First-principles data

We ran HSE on an O vacancy near the interface of GeO2 on Ge(110) (0.3 Å into the amorphous GeO2 from interface 1, at a site bonded to 2 Ge) (remark: one site in one model; one charge is only metastable; the carrier is trapped on other atoms nearby; a charge may be bound only by the small cell; this method missed its lab check) and found that its transition level above valence band of Ge (-1/-2) is -0.41 eV, its transition level below conduction band of Ge (-1/-2) is 1.07 eV, its transition level above valence band of amorphous GeO2 (-1/-2) is 2.79 eV and its transition level below conduction band of amorphous GeO2 (-1/-2) is 2.39 eV.
When a Sb-substituted Ge dangling-bond site (two Ge and one O back-bonds) near the HfO₂/Ge(001) interface (0.3 Å deep in Ge, interface 2, bottom Ge(001)/HfO₂ interface) is calculated with HSE (remark: one site in one model; one charge is only metastable; includes a wider rearrangement of the stack; this method missed its lab check), the transition level above valence band of Ge (-1/-2) is 0.98 eV.